{"compound": "aqueous-phase scission of the aluminum–nitrogen bond in AlF₂(H₂O)-NHAl(OH)₂(H₂O) (a molecular model for AlN) by HF", "system": "3 further explicit waters, etchant at 1 mol/L, a path on which the metal first binds the new group", "method": "ωB97M-V/C-PCM//B3LYP-D4", "remark": "this method missed its lab check; the change with temperature is unreliable; the metal has fewer neighbors than in many solids, so may react far more easily than its film; the metal may hold too few waters; ωB97M-V's barriers on metals are below measured ones; forms with a further bridge, which can be much lower, were left out", "lg(k/s⁻¹) per bond from Eyring theory at 80 °C and c(etchant) = 1 mol/L": 7.2}
{"compound": "O/CoSi₂(111) (Si-Co-Si trilayer termination) at 3.6 O nm⁻², from the clean surface", "system": "removal of one surface atom as SiO(g), 1.10 nm² cell", "method": "r²SCAN+rVV10", "remark": "not checked against measurements; a rebuilt layer, which a real surface needn't reach; an upper bound", "lowest removal energy found among the sites, with any ligands supplied by the surface [eV]": 4.61}
{"compound": "ordered Mg₀.₁₂₅Zn₀.₈₇₅Se", "space_group": "F-43m", "system": "P interstitial, an ordered alloy", "method": "DD-RSH-CAM", "remark": "a lower state may be missing; a charge may not be stable; this method missed its lab check", "(+1/0) charge transition level above the VBM [eV]": 1.79, "(+1/0) charge transition level below the CBM [eV]": 1.41, "(0/-1) charge transition level above the VBM [eV]": 2.02, "(0/-1) charge transition level below the CBM [eV]": 1.18}
{"compound": "amorphous In-Ga-Zn oxide (In:Ga:Zn = 2:3:1)", "system": "In atom (with a share of the trapped electrons; neighbours O at 2.18, 2.18 and 2.45 Å; nearest metal Zn at 2.77 Å; 3.02 Å from the defect) at interstitial H (charge -1; as a hydroxyl; nearest metals Zn at 2.3 Å, Ga at 2.5 Å, In at 2.7 Å, In at 3.0 Å and Ga at 3.1 Å)", "method": "LAK ΔSCF on r²SCAN geometries", "remark": "not checked against measurements; a learned potential made the glass; it may ionize in a larger cell; metals trap two of the electrons, and in HSE06 such forms are almost never as stable as charge +1; includes a lasting rearrangement of the glass; without the cell's charged background, about 0.2 eV higher per unit of positive charge", "In 3d core-level binding energy shift relative to the In average in the defect-free film [eV]": -0.87}
{"compound": "h-BN", "system": "Al substitutional on B next to a C substitutional on B, at the measured lattice, charge -1, atom: N with 1 C at 1.31 Å, 1 B at 1.46 Å and 1 Al at 1.87 Å, 1.3 Å from the defect", "method": "HSE06 ΔSCF on r²SCAN geometries", "remark": "such values missed their lab check", "ΔEB(N 1s) relative to the perfect crystal [eV]": -0.70}
{"compound": "amorphous In-Zn-O with In:Zn = 5:1", "system": "Zn atom (bonded to 4 O; 2.30 Å from the defect) at two interstitial H from a split H2 (charge 0; as one H on metal and a hydroxyl; the metals nearest to either H are In at 1.8 Å, Zn at 2.3 Å, Zn at 2.4 Å, In at 2.8 Å and In at 2.8 Å)", "method": "HSE06 on r²SCAN geometries", "remark": "such values missed their lab check; a learned potential made the glass", "⁶⁷Zn quadrupolar coupling constant C_Q [MHz]": 23.3}
{"compound": "gaseous As(NHMe)3", "system": "name: tris(methylamino)arsine", "method": "ωB97M-V//ωB97X-D3(BJ)", "remark": "not checked against measurements", "IE_v [eV]": 8.18, "adiabatic ionization energy [eV]": 7.64}
{"compound": "amorphous Ga-Zn-O with Ga:Zn = 5:1", "system": "Zn atom (neighbours O at 1.95, 1.96 and 1.97 Å; H at 1.70 Å; nearest metal Ga at 2.96 Å; 1.7 Å from the defect) at interstitial H (charge -1; as H on metal; nearest metals Zn at 1.7 Å, Ga at 1.7 Å, Ga at 2.6 Å, Ga at 2.6 Å and Ga at 3.3 Å)", "method": "HSE06 ΔSCF on r²SCAN geometries", "remark": "not checked against measurements; a learned potential made the glass; usually not the lowest form at this charge; without the cell's charged background, about 0.2 eV higher per unit of positive charge", "Zn 2p core-level binding energy shift relative to the Zn average in the defect-free film [eV]": 0.08}
{"compound": "Mg diffusion along the Σ19 (331)[1-10] symmetric tilt grain boundary in fcc Al", "method": "RPBE", "remark": "the same calculation in r2SCAN missed its lab check", "activation energy for migration of the Mg–vacancy pair on Al sites along [1-10] [eV]": 0.77, "activation energy for migration of the Mg–vacancy pair on Al sites along [11-6] [eV]": 1.01}
{"compound": "TiCl(ad) → Ti(ad) + Cl(ad) on the Al-terminated Al₃Ti(110) slab pre-dosed with 5.7 Al(CH₃) per nm²", "system": "1.4 nm² cell", "method": "RPBE//rev-vdW-DF2", "remark": "the layer rearranges into a lower form than its reference; an adsorbed state may be short-lived; the layer has a lower arrangement that the search missed; the search may have missed a lower arrangement of the layer; no saddle, and the path may rise further", "E_max(proposed path) − E(separately adsorbed products) [eV]": 0.61}
{"compound": "monoclinic HfO₂", "space_group": "P2₁/c", "system": "C substitutional on O next to a S substitutional on O, charge +1, spin 1/2, on the O site with 3 Hf at a mean 2.08 Å and the O site with 3 Hf at a mean 2.08 Å, about C1 symmetry, nucleus: Hf with 6 O at 2.03 to 2.27 Å, 1 C at 2.25 Å and 1 S at 3.22 Å, 2.25 Å from the atom with the most spin", "method": "HSE06 hybrid DFT", "Voronoi atomic spin population ρ [electrons]": 0.012, "p-orbital spin population in the atom's PAW sphere [electrons]": 0.001, "d-orbital spin population in the atom's PAW sphere [electrons]": 0.003}
{"compound": "dimerized Si(100) (2×1) with a single Cl chemisorbed on every dimer atom", "system": "one impact of a neutral 75 eV Ar atom, incident along the normal, aimed at a point 0.1 Å from the highest Si atom, on a line that passes 0.75 Å from Cl 1.9 Å above the top and 0.10 Å from Si at the top, slab at 0 K, depths below the host's highest atom, negative above it", "method": "r²SCAN molecular dynamics", "remark": "one trajectory, not a mean", "ΔE_pot(t = 0.7 fs) [eV]": -0.01, "ΔE_pot(t = 4.1 fs) [eV]": 0.08, "ΔE_pot(t = 7.5 fs) [eV]": 1.11, "ΔE_pot(t = 11 fs) [eV]": 7.24, "ΔE_pot(t = 14.8 fs) [eV]": 23.74, "ΔE_pot(t = 15.7 fs) [eV]": 26.17}
{"compound": "LiF(s)", "space_group": "Fm-3m", "system": "etch reaction LiF(s) + Hdmae(g) → Li(dmae)(g) + HF(g) (dmae = 2-dimethylaminoethoxide)", "method": "RPBE//r²SCAN+rVV10", "remark": "only r2SCAN+rVV10 has a lab check's verdict", "overall energy of reaction per atom etched [eV]": 2.73}
{"compound": "aluminum nitride (AlN)", "space_group": "F-43m", "system": "N-site Si at the (111) ISF, charge -1", "method": "r²SCAN (VASP)", "remark": "not checked against measurements; uncertain by about 0.02 eV from the potential step across the fault", "dopant segregation energy at the site closest to the fault plane, taken from the side of the polar fault with the lower dopant energy, negative values meaning segregation is favored [eV]": 0.530, "dopant segregation energy at the most favorable site near the fault, taken from the side of the polar fault with the lower dopant energy, negative values meaning segregation is favored [eV]": 0.086}
{"compound": "BiSbTe₃", "space_group": "P2/m", "system": "Sr substitutional on Sb, an ordered alloy", "method": "DD-RSH-CAM", "shortest Sr–Te bond length, q = -1 [Å]": 3.24, "displacement of Sr from the lattice site in charge state -1 [Å]": 0.02}
{"compound": "monoclinic ZrO₂", "space_group": "P2₁/c", "system": "Ge substitutional on Zr next to a Mg substitutional on Zr, charge -1, spin 1/2, about C1 symmetry, nucleus: Zr with 7 O at 2.01 to 2.33 Å, 2.16 Å from the atom with the most spin", "method": "HSE06 hybrid DFT", "remark": "this charge is never the stable one; the isotropic part is numerically unsure by about 3 MHz; the isotropic part lacks core polarization", "isotropic hyperfine parameter a for zirconium-91 [MHz]": 13.9}